Computed values

## the gas-phase ion-pair formation e⁻ + ZrH2F → ZrHF⁺ + H⁻ + e⁻
B2GP-PLYP-D3(BJ)//ωB97X-D3(BJ) results
remark: not checked against measurements
thermodynamic threshold (T = 0 K): 9.63 eV

## gas-phase dissociative ionization e⁻ + IrCp(CO)(PH3) → IrCp(PH3) + CO⁺ + 2 e⁻
r2SCAN-D4//ωB97X-D3(BJ) results
remark: not checked against measurements
thermodynamic threshold (T = 0 K): 17.08 eV

## gas-phase DEA reaction AsH2Cl + e⁻ → AsH2⁻ + Cl
CCSD(T)//ωB97X-D3(BJ) results
remark: not checked against measurements
thermodynamic threshold (T = 0 K): 1.85 eV

## gas-phase dissociative electron attachment e⁻ + ZnCl(OiPr) → ZnCl⁻ + OiPr
B2GP-PLYP-D3(BJ)//ωB97X-D3(BJ) results
remark: not checked against measurements
thermodynamic threshold (T = 0 K): 1.55 eV